Calculated properties

Mg2 Pb1 Se1 Te2 (#8) by AM05 (remark: doubtful: it includes the strain energy of another functional's geometry) → formation energy -0.68 eV/atom
Cr2PtAu5 (I4/mmm) by LDA → density of states within about 0.2 eV of the Fermi level 0.533 states/eV per atom, spin polarisation near the Fermi level 60.75 %, largest spin moment on one atom 3.704 μB
HfZrVN3 (P3m1), on the lattice of HfZrTiN3 by mBEEF → density of states within about 0.2 eV of the Fermi level 0.501 states/eV per atom
1T-NbSe2 (P-3m1), -0.75% uniaxial strain along [1-100] by r²SCAN+D3(BJ) → lowest optical phonon at the zone centre (negative if imaginary) 151.9 cm⁻¹
Ir2 Ni1 (#71) by AM05 → density of states within about 0.2 eV of the Fermi level 1.091 states/eV per atom, mean Fermi velocity 3.758 10⁵ m/s
La3PSeS (C2) by PET-OMAD-S (machine-learned potential) → volume 26.3 Å³/atom
Ni3 Ta4 (#191) by GGA-PBEsol → elastic constant C33 455.2 GPa, elastic constant C44 95.07 GPa, highest zone-centre vibration of the computed cell 332.9 cm⁻¹, Poisson's ratio (Hill average) 0.269, longitudinal speed of sound in a polycrystal 5.163 km/s, transverse speed of sound in a polycrystal 2.904 km/s
As1 In1 S3 Se1 (#1) by DD-RSH-CAM → calculated smallest direct gap 3.534 eV
Al2 Cu1 Pt1 (#67) by LDA → density of states within about 0.2 eV of the Fermi level 0.207 states/eV per atom
ordered AlAs0.5Sb0.5 (#122), (001) in-plane biaxial strain of -1.2% by r²SCAN → lowest optical phonon at the zone centre (negative if imaginary) 83.03 cm⁻¹, mean lattice thermal conductivity at 300 K 43.04 W/(m K), lattice thermal conductivity across the c axis at 300 K 43.21 W/(m K), lattice thermal conductivity along the c axis at 300 K 42.69 W/(m K), mean lattice thermal conductivity at 300 K with a single isotope of each element 43.99 W/(m K)
Cs1 S3 Si1 (#2), +1.5% strain applied along the [100] axis by r²SCAN → longest distance from S to its first shell of neighbours 2.428 Å, mean transverse strain -0.506 %
ordered Mg0.25Cd0.75S (#156) by SCAN+rVV10 → volume 24.3 Å³/atom
Cr1 V4 (#87) by PET-OMat-S (machine-learned potential) → bulk modulus 182 GPa
Ga4AlAs3Sb2 (R3m) by PET-MAD-S 1.6 (machine-learned potential) → shear modulus (Hill average) 36.14 GPa, Young's modulus (Hill average) 89.98 GPa, elastic constant C11 111.7 GPa, elastic constant C12 34.72 GPa, elastic constant C13 28.29 GPa, elastic constant C33 122.9 GPa
Cd1 Ga2 Pt2 (#164) by PET-OMat-S (machine-learned potential) → volume 18.3 Å³/atom
Cd1 F6 Si1 (#225), under 16 GPa by GGA-PBEsol → volume 13.0 Å³/atom
Ga1 Mg2 (#189), fixed Mg2Si cell by TPSS (remark: doubtful) → density of states within about 0.2 eV of the Fermi level 0.508 states/eV per atom
C1 Ru2 Y1 Zn2 (#123) by optPBE-vdW → density of states within about 0.2 eV of the Fermi level 0.501 states/eV per atom
SrCa3Cu2 (P4mm) by r²SCAN → resistivity at 300 K 19.0 μΩ cm
Na3LiBr4 (Pm-3m) by PET-OMAD-S (machine-learned potential) → elastic Debye temperature 227.2 K
Au1 Y4 Zn1 (#123) by rSCAN → density of states within about 0.2 eV of the Fermi level 1.298 states/eV per atom
Al1 Ge1 W4 (#97) by GGA-PBEsol → bulk modulus 259 GPa
Ti2C (dititanium carbide) (#136) by GGA-PBEsol → resistivity times mean free path, ρλ (along c) 9.189 10⁻¹⁶ Ω m²
Ba4SSe3 (Pmmm) by r²SCAN+SOC → volume 35.8 Å³/atom